Computed values

Within r2SCAN+U shifted to the HSE06 gap, hexagonal BaMnCO3F2 (space group P63/m, hexagonal) is found to have a direct-transition absorption onset at α = 1 × 10⁴ cm⁻¹ of 5.83 eV, a theoretical E_onset − E_g of 0.13 eV, a direct-transition absorption onset at α = 10 × 10⁴ cm⁻¹ of 7.34 eV, an α_direct at λ = 589 nm of 0.00 per μm and an ideal solar cell efficiency η (thickness L = 0.5 μm, direct absorption) of 0.0 %.
monoclinic TlK2CsI4 (space group P2/m, monoclinic) was studied in r2SCAN+rVV10, where its E_hull equals 30 meV per atom, its cohesive energy per atom equals 2.80 eV per atom, its volumetric mass density equals 4.16 g/cm^3 and its spin-orbit-corrected formation energy per atom equals -1.416 eV per atom.
orthorhombic GdO2H2Cl (space group Pnma, orthorhombic) was studied in r2SCAN+rVV10, where its number of electrons in occupied 5d states per Gd atom equals 1.2, its occupied Gd 5d band center relative to the valence band maximum equals -2.68 eV, its number of electrons in occupied 4f states per Gd atom equals 7.1, its occupied Gd 4f band center relative to the valence band maximum equals -2.44 eV, its number of electrons in occupied 2p states per O atom equals 4.9 and its occupied O 2p band center relative to the valence band maximum equals -2.65 eV.
rhombohedral In2CeKBr6 (space group R3, rhombohedral) was studied in r2SCAN+U, where its net spin moment equals 0.10 μ_B/atom.
Within r²SCAN, LaScPt2Cu (space group I-4m2) is found to have a wavelength of the dip in R(λ) of 480 nm and a R at the reflectance dip of 38 %.
AgInTeSe (space group Cc) was studied in GW (G₀W₀@r2SCAN), where its Z_VBM equals 0.74 and its quasiparticle residue at the bottom of the conduction band equals 0.77.
monoclinic Ga2NiCa2 (space group C2/m, monoclinic) was studied in r²SCAN, where its elastic tensor component C46 equals 8.2 GPa.
orthorhombic Lu2BaO4 (space group Pnma, orthorhombic) was studied in r²SCAN, where its mean Bader charge on barium atoms equals 1.51 e, its mean Bader charge on lutetium atoms equals 2.16 e and its mean Bader charge on oxygen atoms equals -1.46 e.
Within r²SCAN, orthorhombic GaCoGe (space group Pnma, orthorhombic) is found to have an interband ε_2 at 0.5 eV of 48, an interband ε_2 at 0.75 eV of 34, an interband ε_2 at 1 eV of 26, an interband ε_2 at 1.25 eV of 22, an interband ε_2 at 1.5 eV of 19 and an interband ε_2 at 2 eV of 16.
Within r²SCAN, Nd4MgRu (space group F-43m) is found to have a volume per atom of 29.2 Å³/atom.
rhombohedral Pd6BP (space group R-3, rhombohedral) was studied in r²SCAN, where its elastic tensor component C11 equals 210 GPa, its elastic tensor component C12 equals 154 GPa, its elastic tensor component C13 equals 138 GPa, its elastic tensor component C33 equals 182 GPa, its elastic tensor component C44 equals 53.6 GPa and its elastic tensor component C14 equals -13.0 GPa.
Within HSE06, monoclinic LuLiP2S6 (space group C2/c, monoclinic) is found to have a theoretical direct band gap of 4.02 eV and a theoretical E_g^SOC of 3.79 eV.